tetragonal ordered NiS0.5Te0.5 (space group P-4m2); DFT (r2SCAN); formation energy: -0.3 eV/atom
tetragonal CrWPt10 (space group I4/mmm); hybrid DFT (HSE06) (remark: doubtful); formation energy: -0.2 eV/atom
Ag2In3 (space group P-3m1); MACE-MPA-0 (machine-learned potential); formation energy: 0.0 eV/atom
HfZrSe4 (space group C2/m); r²SCAN+rVV10; formation energy: -1.6 eV/atom